DFT results

According to r2SCAN, CsLaHgBr₆ (space group P312) (under 1 GPa pressure) has a calculated electronic band gap of 2.48 eV.
According to DD-PBE0, ordered Hf₀.₂₅Zr₀.₇₅I₂ (space group R3m) has a calculated electronic band gap of 0.89 eV.
According to HSE06, ScPt5S (space group P4/mmm) has a calculated electronic band gap of 0.00 eV.
According to HSE06+D3(BJ), W2Se3Te (space group P-6m2) has a calculated electronic band gap of 0.99 eV.
According to PBEsol+DMFT, V₂Al (space group Fmmm) has a calculated electronic band gap of 0.00 eV.
According to r2SCAN, Ca₂Zr₂PbGeO₁₀ (space group P1) has a calculated electronic band gap of 2.79 eV.
According to r2SCAN, CuGaSTe (space group I2₁2₁2₁) (using the CuAlSTe cell parameters) has a calculated electronic band gap of 0.72 eV.
According to B1WC, AgCu₂SbO₄ (space group I4̄2m) (remark: doubtful) has a calculated electronic band gap of 0.40 eV.
At the LDA level, Fe₃CoPt₂ (space group P4/mmm) shows a calculated electronic band gap of 0.00 eV.
At the DSH level, Sc₂O₂S (space group P3̄m1) (-4.5% [0001] uniaxial strain) shows a calculated electronic band gap of 4.23 eV.
At the HISS level, AuSbF₆ (space group R3̄) shows a calculated electronic band gap of 3.57 eV.
At the HSE06 level, Ba2LaNbO6 (space group C2/m) (-2% uniaxial strain along [100]) shows a calculated electronic band gap of 4.59 eV.